First-principles data

Within r2SCAN+rVV10//PBE0-D3(BJ), the gas-phase reaction AlH2(MeCp) → AlH2 + MeCp (remark: not checked against measurements) is found to have a reaction enthalpy at 298 K of 320.5 kJ/mol.
Within r2SCAN-D4//PBE0-D3(BJ), the gas-phase reaction cyclo[CH2CH2CH2CH2CH2CH2CHCH] → cyclo[CH2CH2CH2CHCHCH2CHCH] + H2 (remark: not checked against measurements) is found to have a reaction enthalpy at 298 K of 109.4 kJ/mol.
Within ωB97M-V//PBE0-D3(BJ), the gas-phase reaction Si(NHiPr)(NMe2)3 → Si(NH2)(NMe2)3 + propene (remark: not checked against measurements) is found to have a reaction enthalpy at 298 K of 71.6 kJ/mol, a Gibbs energy of reaction at 298 K and 1 bar of 14 kJ/mol, a Gibbs energy of reaction at 500 K and 1 bar of -27 kJ/mol and a Gibbs energy of reaction at 700 K and 1 bar of -69 kJ/mol.
the gas-phase reaction Ti(OMe)4 + H2S → Ti(OMe)3(SH) + MeOH was studied in ωB97M-V//PBE0-D3(BJ) (remark: not checked against measurements), where its reaction enthalpy at 298 K equals 32.0 kJ/mol, its Gibbs energy of reaction at 298 K and 1 bar equals 27 kJ/mol, its Gibbs energy of reaction at 500 K and 1 bar equals 21 kJ/mol and its Gibbs energy of reaction at 700 K and 1 bar equals 15 kJ/mol.